Computed values

Q: What does DFT-r2SCAN give for Mg6SSe5 (No. 12)?
A: The C46 is -2.6 GPa.

Q: What does DFT-r2SCAN give for O2Sc5 (No. 15)?
A: The C46 is 2.5 GPa.

Q: What does DFT-r2SCAN give for F4Sn (No. 88)?
A: The C16 is 6.2 GPa.

Task: estimate the DFT-r2SCAN result for As4La3Ni2Rh2 (No. 164).
Answer: C11 171 GPa, C12 102 GPa, C13 73.4 GPa, C33 161 GPa, C44 57.3 GPa and C14 -4.7 GPa

Task: estimate the r2SCAN+rVV10 result for Nb2S11Tl4 (No. 2).
Answer: C11 27.3 GPa, C12 18.4 GPa, C13 21.0 GPa, C22 35.3 GPa, C23 17.0 GPa and C33 36.7 GPa

Task: estimate the DFT-r2SCAN result for BaS3Ti (No. 9).
Answer: C11 72.3 GPa, C12 29.7 GPa, C13 15.4 GPa, C22 77.5 GPa, C23 16.4 GPa and C33 117 GPa

Task: estimate the DFT-r2SCAN result for Sc2Ge5 (Pmmn).
Answer: C11 180 GPa, C12 62.6 GPa, C13 43.6 GPa, C22 155 GPa, C23 55.8 GPa and C33 125 GPa

Task: estimate the DFT-r2SCAN result for O5Sc2SeSr3 (No. 123).
Answer: C11 181 GPa, C12 99.3 GPa, C13 48.5 GPa, C33 112 GPa, C44 29.2 GPa and C66 80.8 GPa